DFT results

When CaCoNiSi₂ in I4̄m2, no. 119 is calculated with PBEsol, the ρ_calc is 4.85 g/cm³, the energy above the convex hull of competing phases is 19 meV per atom and the electronic density of states at the Fermi level N(E_F) is 0.76 per eV per atom.
When a (221) slab of Ti₆PdIn in Pm3̄, no. 200 is calculated with r2SCAN, the surface energy γ is 1.9 J/m^2.
We ran r2SCAN on Au2ZrAl in Pmmn and found that its volume is 18 Å³/atom.
We ran diffusion Monte Carlo on cohesion (with LDA's fixed nodes) on spinel ZnSc₂O₄ and found that its cohesive energy E_coh from diffusion quantum Monte Carlo is 5.98 eV atom⁻¹.
When MgB₂O₄ in C2/c, no. 15 is calculated with r2SCAN, the calculated smallest valence-to-conduction band separation at the same k-point is 7.89 eV.
We ran r2SCAN+U on CrF4 in C2/c and found that its G-modulus is 14 GPa and its elastic modulus is 33 GPa.
When Mn3FeGe4 in R3 is calculated with r2SCAN (remark: the magnetic order is undecided), the total magnetic moment per atom is 1.2 Bohr magnetons per atom.
We ran HSE06 on NaBiHf₂O₆ in Imm2, no. 44 (remark: with spin-orbit coupling) and found that its energy above the convex hull of competing phases is 46 meV per atom.
We ran r2SCAN+U on AgCu₂F₆ in C2/m, no. 12 and found that its formation energy is -1.7 eV atom⁻¹.
We ran G0W0 with the Bethe-Salpeter equation (from r2SCAN) on CaTi₂SnO₆ in Amm2, no. 38 and found that its calculated optical band gap (G0W0-BSE) is 3.22 eV, its G0W0-BSE energy of the first direct exciton is 3.22 eV and its calculated exciton binding energy included in the optical gap is 0.35 eV.
When TiFeGe in P6̄2m, no. 189 is calculated with r2SCAN, the formation energy is -0.5 eV atom⁻¹.
When β-Cu(H₂PO₂)₂ is calculated with the RPA on the spins' coupling (on r2SCAN+U's orbitals) (remark: too small to rank the orders), the energy of antiparallel relative to parallel spins in the random phase approximation is 0.0 meV per magnetic atom.
We ran r2SCAN on Ca3Ga(BO3)3 in R-3 and found that its compression modulus is 102 GPa.
We ran HSE06+TS (on r2SCAN+rVV10's structures) on brucite (Mg(OH)₂) (scheme: MBD-FI, parts: layers) and found that its exfoliation energy from HSE06 with the Tkatchenko–Scheffler correction is 51.3 meV/Å^2.
When cubic Na₂S is calculated with HSE06, the calculated smallest valence-to-conduction band separation at the same k-point is 3.61 eV.
We ran r2SCAN on the (0001) surface of D019 WCo3 in P63/mmc and found that its surface energy γ is 2.8 J/m^2.
We ran HSE06 on KFeAlH₆ in Imma, no. 74 and found that its calculated VBM–CBM gap is 2.7 eV.
We ran r2SCAN on a (100) slab of MgAu₇Al₂ in I4/mmm, no. 139 and found that its vacuum work function is 4.7 eV.
We ran r2SCAN on ordered CuIn₀.₅Al₀.₅Se₀.₅S₁.₅ in P1, no. 1 and found that its G-modulus is 30 GPa and its elastic modulus is 80.4 GPa.
When Fe in Fm-3m is calculated with r2SCAN, the total magnetic moment per atom is 2.8 Bohr magnetons per atom. Experimentally, Fe (bcc, Im-3m) has a saturation moment per atom of 2.2 μB.
We ran HSE06 on RbVBr3 in P63/mmc and found that its calculated smallest valence-to-conduction band separation at the same k-point is 4.11 eV.
We ran r2SCAN+rVV10 on BeZnSi₂P₄ in I4̄, no. 82 and found that its formation energy is -0.4 eV atom⁻¹.
We ran r2SCAN on a (102) slab of MgAl₂GeN₄ in I4̄2m, no. 121 and found that its surface energy γ is 2.3 J/m^2.
When the (114) surface of Co3In2Sn2 in Immm is calculated with r2SCAN, the vacuum work function is 4.4 eV.